Calculated properties

compound; space group; functional; remark; mixing energy relative to Cd4SSe3 and Hg4SSe3 in the Amm2 structure [meV atom⁻¹]
orthorhombic CdHg3SSe3; Amm2; LAK; doubtful: it includes the strain energy of another functional's geometry; -1.869